First-principles data

compound	space group	case	method	remark	result
NbTi4Zr2N7	No. 166	-	TM	doubtful: it includes the strain energy of another functional's geometry	formation energy -1.7 eV per atom
Rh3V	No. 194	neutral nitrogen interstitial defect, 24-atom cell	rev-vdW-DF2	-	density of states within about 0.4 eV of the Fermi level 0.761 states/eV per atom
RhIrY2	No. 123	-	TASK	-	density of states within about 0.4 eV of the Fermi level 0.364 states/eV per atom
Ga4N2PAs(0 1 0) slab	No. 8	8.8 Å film	DFT (PBEsol)	-	surface energy 0.2 J/m²